r2SCAN+rVV10 run on As₂Se₃ (amorphous), reaction As-As + HF → As-F + H-As of one molecule with one As-As bond, at one 2.51 Å bond picked as typical, with the attacked As bonded to 2 Se and 1 As, and the leaving As to 2 Se and 1 As at angles of 94° and 101° to the bond, at the transition state (remark: a learned potential made the glass; the highest of 3 saddles; a higher saddle may lie on the way) finished: Bader charge on As at the site of attack = 0.62 e, Bader charge q(As) of the leaving atom = 0.74 e, Bader charge of the fluorine from the molecule = -0.74 e, q_Bader(transferred H) = -0.17 e
r2SCAN run on added silver atom in amorphous SiO₂ with OH/Si = 1/6, charge 0, mean over cells' lowest sites (remark: this method missed its lab check; the glass is a bond-switching model) finished: d_min(Ag–X), X = any neighbouring atom = 3.05 angstrom
HSE06 on r2SCAN geometries run on indium zinc oxide (amorphous, 2 In per 1 Zn), O atom (bonded to 3 In and 1 Zn; 2.82 Å from the defect) at an O vacancy holding one H (charge -1; as H on metal; the missing O was bonded to 3 In; nearest metals In at 1.9 Å, In at 2.0 Å, In at 2.7 Å, Zn at 3.0 Å and Zn at 3.1 Å) (remark: such values missed their lab check; a learned potential made the glass; it may ionize in a larger cell; metals trap two of the electrons, and in HSE06 such forms are almost never as stable as charge +1) finished: ¹⁷O NMR quadrupolar coupling parameter C_Q = 2.31 MHz
r2SCAN run on zinc-blende GaAs in F-43m, As on Ga's site next to B on Ga's site, charge +2, Cs symmetry, local vibrational mode: the 3rd highest of 3 finished: vibrational frequency in the harmonic approximation = 446 cm⁻¹, harmonic vibrational frequency (64-site supercell, single k-point) = 439 cm⁻¹, harmonic wavenumber ν̃ after ¹¹B → ¹⁰B isotope substitution of the defect boron atom = 466 cm⁻¹
r2SCAN run on TiAl in P4/mmm, L10 structure, in shear on (110) along [1-10], other stresses relaxed (remark: this method missed its lab check; run without spin, though a magnetic state lies lower at the highest stress) finished: ideal shear strength (first maximum of the true stress) = 7.78 GPa, theoretical strength as a fraction of the shear modulus (τth/μ) = 0.156
HSE06 (partly with r2SCAN force constants) + T-matrix and Boltzmann transport run on GaInO₄Zn in R3m, Ta-for-In substitution, ordered model, charge +2, no free-carrier scattering, 1e20 defects/cm³ (remark: the same calculation in r2SCAN missed its lab check on dopants that give free carriers; the defect's scattering is probably a little low; the real, disordered material conducts heat much less well) finished: avg. phonon-defect scattering rate (ΔIFC only, f = 1 THz) = 0.24 ns⁻¹, avg. phonon-defect scattering rate (ΔIFC only, f = 1.5 THz) = 1.6 ns⁻¹, avg. phonon-defect scattering rate (ΔIFC only, f = 2 THz) = 29 ns⁻¹
RPBE//r2SCAN+rVV10 run on (111) surface of β-PbF₂, reaction Pb(PMe3)* + 2 F* → Pb vacancy + PbF2(PMe3)(g) at a top Pb atom (originally bonded to 7 F), 1.35 nm² cell (remark: not checked against measurements; the vacancy's form may be peculiar to r2SCAN+rVV10) finished: E_des(etch product) = 2.51 eV
r2SCAN-D4/SMD//B3LYP-D4 run on breaking of the Ge-Si bond in a cluster model of SiGe, GeH₂(SiH₃)-SiH₃, on reaction with OH⁻ in the aqueous phase, no further explicit waters, etchant at 1 mol/L, direct path with no adduct (remark: this method missed its lab check; the change with temperature is unreliable; with so few waters the barrier may be far off; ωB97M-V's barriers for Ge and SiGe are far above those from measured etch rates) finished: log10 of the Eyring rate constant per bond (s⁻¹) at 80 °C and 1 M etchant = 2.0
r2SCAN+rVV10//rev-vdW-DF2 run on dissociation step *IrO(CH₂CHCH₂) → *IrO + *CH₂CHCH₂ on the (100) facet of Ir (remark: this method puts whole depositions too far uphill) finished: reaction energy E_rxn, non-interacting separate adsorbates = -1.03 eV
r2SCAN+rVV10 on rev-vdW-DF2 geometries run on bare monoclinic HfO2(001), ordered monolayer of the thiol C6HF5S (R-SH → RS* + H*, R = pentafluorophenyl, H* on a surface anion), 2.53 molecules per nm², 2 per cell (remark: this kind of calculation missed its lab check; such changes were mostly too negative; the surface may rebuild to a lower form; includes a rearrangement of the surface) finished: ΔWF upon coating (vacuum-level offset, band bending not included) = 0.60 eV
r2SCAN+rVV10 run on Si0.5Ge0.5(100)-(2×1), with one H on each dimer atom, reaction Si-H* + ZrCp(NMe2)3 → Si-Zr(C5H5)(NMe2)2* + HNMe2 (ligand exchange on a hydrogen-ended surface), 1.22 nm² cell (remark: one random arrangement of the alloy) finished: ΔZPE‡ (transition state minus adsorbed state) = -0.03 eV, zero-point vibrational contribution to the energy of the activated complex, relative to the separated reactants = -0.02 eV, zero-point correction to E_ads before reaction = 0.01 eV, ZPE contribution to the overall reaction energy, with reactants and products both at infinite separation = 0.11 eV
r2SCAN run on non-crystalline In–Ga–Zn oxide with [In]:[Ga]:[Zn] = 5:1:3, Ga atom (with a share of the trapped electrons; neighbours O at 1.88, 1.95 and 1.97 Å; nearest metal In at 2.64 Å; 4.63 Å from the defect) at interstitial H (charge -1; as a hydroxyl; nearest metals Zn at 2.6 Å, Zn at 2.6 Å, In at 2.6 Å, In at 2.6 Å and Ga at 2.7 Å) (remark: such values missed their lab check; a learned potential made the glass; metals trap two of the electrons, and in HSE06 such forms are almost never as stable as charge +1; includes a lasting rearrangement of the glass) finished: quadrupole interaction constant C_Q of the ⁷¹Ga nucleus = -20.5 MHz, η (EFG) = 0.31
r2SCAN molecular dynamics run on NH₂- and NH-bearing amorphous Si₃N₄ in reconstructed form, with HF added at 6.9 per nm², recoil ejection of SiF2(NH2)(NH3) from the surface, kick along the outward normal to the group fragment of 1 Si, 2 F, 2 N and 5 H as a whole, which has 1 Si-N bond to the surface and whose Si lies 1.24 Å below the highest atom, 1.16 nm² cell at 0 K, one trajectory after a recoil of 7.98 eV, the departing fragment being the kicked atoms with any ligands that hung on them, less any that have broken away (remark: may be off, as the trajectory didn't conserve energy well; a learned potential made the glass) finished: sphere-integrated spin magnetization of the escaping fragment at 13.3 fs = 0.00 Bohr magnetons, sphere-integrated spin magnetization of the escaping fragment at 29.8 fs = 0.00 Bohr magnetons, sphere-integrated spin magnetization of the escaping fragment at 49.3 fs = 0.00 Bohr magnetons, sphere-integrated spin magnetization of the escaping fragment at 79.3 fs = 0.00 Bohr magnetons, sphere-integrated spin magnetization of the escaping fragment at 147.06 fs = 0.00 Bohr magnetons, sphere-integrated spin magnetization of the escaping fragment at 243.02 fs = 0.00 Bohr magnetons
ωB97X-D3(BJ) run on gas-phase ligand exchange Sc(N(CH₃)₂)3 + BH₃ → ScH(N(CH₃)₂)2 + BH₂N(CH₃)₂ finished: interatomic distance R(Sc-H) of the newly created bond in the first product = 1.87 angstrom, BO_Mayer(Sc–H) of the new bond in product 1 = 0.95, Hirshfeld atomic charge of scandium in product 1 = 0.64 e, distance between the newly bonded B and N atoms in the second product = 1.39 angstrom, B-N Mayer BO (bond formed, product 2) = 1.45, Hirshfeld charge of the boron atom in the second product = 0.10 e
scalar-relativistic ωB97M-V run on pair of neutral Lu and Ta atoms in vacuum, lowest electronic state found, head-on collision, by centre-of-mass energy (remark: not checked against measurements) finished: distance of closest approach at 300 eV = 0.969 angstrom, distance of closest approach at 1000 eV = 0.748 angstrom, distance of closest approach at 3000 eV = 0.571 angstrom
RPBE at r2SCAN's lattice run on corundum (Al₂O₃), interstitial Al, charge +1, C3 symmetry finished: mean separation of the defect's aluminum atom from 3 neighbouring oxygen atoms = 1.952 angstrom
r2SCAN+rVV10 on r2SCAN geometries run on initially bare monoclinic ZrO2(-111), then modified (O replaced by 2 F: 0.8 per nm²), recoil ejection of F from the surface, kick along the outward normal to the F atom, which has 2 F-Zr bonds to the surface and lies 0.18 Å below the highest atom, 1.33 nm² cell at 0 K (remark: not checked against measurements) finished: E_removal (neutral F to infinite separation, unrelaxed) = 7.28 eV
r2SCAN run on sandwich of non-crystalline SiO₂ between ruthenium (0001) slabs enriched in oxygen by 1.1 atoms per nm², O atom (bonded to 1 Si at 1.58 Å and 1 La at 2.25 Å with an angle of 110°; bonded to the added La; 3.5 Å into the amorphous SiO2 from the electrode's outer plane) at La on Si's site (2.8 Å into the amorphous SiO2 from the electrode's outer plane) in a stack (remark: one small model of the interface) finished: Bader atomic charge QB(O) in the electronic ground state = -1.54 e, number of screening electrons drawn onto the core-hole atom in states within roughly 1 eV of the Fermi energy = 0.00
PBEsol on r2SCAN geometries run on V interstitial in a-Ni₅₀Zr₅₀, relaxed from the largest voids, mean over sites (remark: not checked against measurements; a learned potential made the glass) finished: solution energy referenced to bulk V = 0.65 eV, solution energy at the easiest hop's saddle against bulk V = 1.49 eV
PBEsol on rescaled r2SCAN geometries run on added helium atom in amorphous Ti₃₅Si₂₂N₄₃, mean over cells, without zero-point energy (remark: not checked against measurements; the glass itself settled at a site, which makes this unsure; a most stable site has a host atom moved to another place, and a lower one may have been missed; a lowest site has an imaginary mode, so a lower one may exist; a learned potential made the glass) finished: solution energy at the most stable site per atom, from He gas = 0.40 eV
rev-vdW-DF2 run on decomposition of surface-bound MoO₂I₂ to surface-bound MoO₂I and I on Mo(321) with 5.4 coadsorbed Al atoms per nm², 1.11 nm² cell (remark: this method missed its lab check on clean surfaces' barriers; it may split as it lands) finished: activation energy from the adsorbed reactant = 0.25 eV
PBEsol run on periodic (111) heterostructure of alternating B1-phase MgO and ZnO layers, 2 and 2 cation planes in turn, stress-free, space group R-3m, pseudocubic axes a ≤ b ≤ c, single domain at 0 K and fixed strain (remark: not checked against measurements; r2SCAN+rVV10 misses the rise in permittivity seen in real (Be,Mg)O films) finished: smallest eigenvalue of the static dielectric tensor = 14.7, second-largest principal static dielectric constant = 17.6, largest principal component of the total (electronic + ionic) static dielectric tensor = 17.6
G0W0@ωB97X-D3(BJ)//ωB97X-D3(BJ) run on gaseous GaMe(hfac), name: (hexafluoroacetylacetonato)(methyl)gallium (remark: not checked against measurements) finished: binding energy of occupied level 7 counted down from the HOMO, degenerate levels counted once = 13.4 eV, binding energy of occupied level 8 counted down from the HOMO, degenerate levels counted once = 14.0 eV, binding energy of occupied level 9 counted down from the HOMO, degenerate levels counted once = 14.5 eV, binding energy of occupied level 10 counted down from the HOMO, degenerate levels counted once = 14.7 eV, binding energy of occupied level 11 counted down from the HOMO, degenerate levels counted once = 15.0 eV, binding energy of occupied level 12 counted down from the HOMO, degenerate levels counted once = 15.5 eV
optB88-vdW//rev-vdW-DF2 run on elementary step OH* + * → H* + O* on Ru(10-15) with 8.9 O/nm² pre-adsorbed, 1.35 nm² cell (remark: not checked against measurements; the layer rearranges into a higher form than its reference, and a lower one may exist; the search may have missed a lower arrangement of the layer) finished: reaction energy E_rxn, non-interacting separate adsorbates = 0.68 eV